Simulation summary

| Compound | Symmetry | Case | Theory | Result | experimental value |
|---|---|---|---|---|---|
| Rh3Ga2Ge5 | I-43m | - | r²SCAN | V/N 16.3 Å³ per atom | - |
| RbKSiF6 | F-43m | - | r²SCAN | crystallographic density D_x 3.16 g/cc; E_hull (compound itself excluded from the hull) 5 meV per atom; cohesive energy (E_coh) 4.70 eV atom⁻¹ | - |
| 10% SnSe-alloyed SnS:Na (N_Na = 10^18.55 cm⁻³, T_growth = 300 °C, anion share = 0.85) | - | - | Our DFT code (r²SCAN) | log10 of the p-type carrier density in 1/cm³ 19.31; supersaturation Δμ -0.313 eV | - |
| LiY2Rh3 | R-3m | (11-20) surface | r²SCAN | work function 3.68 eV | - |
| TiC/2.5 nm HfO2/0.4 nm SiO2 gate stack with 3 N in the O layer | - | - | Our DFT code (LDA) | gate voltage at threshold -0.141 V; log₁₀ J_g -3.26 A/cm²; EWF 4.06 eV; work of separation (WoS) 7.62 J/m² | - |
| A15 Nb3Pt | - | - | r²SCAN | crystallographic density D_x 11.38 g/cc; cohesive energy (E_coh) 6.70 eV atom⁻¹; density of states at the Fermi energy 1.36 per eV per atom | density = 11.5 g/cm³ |
| Ge solute in (001)-oriented Si in contact with Cl at Δμ = −0.115 eV | - | - | VASP (PBE) | surface energy per unit area 0.449 J/m²; critical Δμ for surface clearing -0.867 eV; mean surface stress τ 0.196 N/m; separation from the nearest phase boundary 0.75 eV | - |
| WMoO6 | P21 | (102) surface | r²SCAN+rVV10 | semilocal ionization energy 9.01 eV; electron affinity χ from a semilocal functional 6.76 eV | - |